Computed values

Task: estimate the AM05 result for HfFe<sub>2</sub>Pd<sub>9</sub> (P4/mmm).
Answer: DOS near E<sub>F</sub> (about ±0.4 eV) 0.899 states/eV per atom, spin polarization near the Fermi level -38.94 % and maximum site-projected spin moment 3.312 μ_B

Q: What does DFT-PBEsol give for MoPtB<sub>2</sub> (Pnma)?
A: The DOS near E<sub>F</sub> (about ±0.4 eV) is 0.272 states/eV per atom.